Simulation summary

Compound; Space group; Case; Method; Remark; Result
transition state of the gas-phase ligand exchange Pt(CH3)2(cod) + TiCl4 → Pt(CH3)(cod)Cl + Ti(CH3)Cl3; -; "singlet path; cod: 1,5-cyclooctadiene"; ωB97X-D3(BJ); -; "Ti-C distance (forming bond) 2.19 Å; Ti-C Mayer bond order (forming bond) 0.87"
Al; Fm-3m, #225; Cu_Al + O_i defect complex, 108 atoms in the defect-free supercell; RPBE on rescaled r²SCAN geometries; "not checked against measurements; may not be converged with the k-mesh"; binding energy (of the most stable configuration found, positive if they attract) 0.012 eV
PH3/α-Al2O3(1-102), hydroxylated (terminal OH: 4.1 nm⁻², bridging OH: 4.1 nm⁻²); -; 0.82 intact molecules per nm²; rev-vdW-DF2//r²SCAN+rVV10; not checked against measurements; adsorption energy (negative if bound) -0.81 eV
amorphous indium-gallium oxide (1:1 In:Ga); -; "O atom (neighbours Ga at 2.01 Å (which has 4 O), In at 2.17 Å (5 O), In at 2.19 Å (6 O), In at 2.22 Å (5 O); 1.63 Å from the defect) at an O vacancy (charge +2; the missing O was bonded to 4 In; nearest metals In at 2.1 Å, In at 2.2 Å, In at 2.2 Å, In at 2.2 Å and Ga at 3.4 Å)"; r2SCAN meta-GGA; "such values missed their lab check; a learned potential made the glass"; "quadrupole coupling C_Q of ¹⁷O 2.17 MHz; field-gradient asymmetry η 0.31"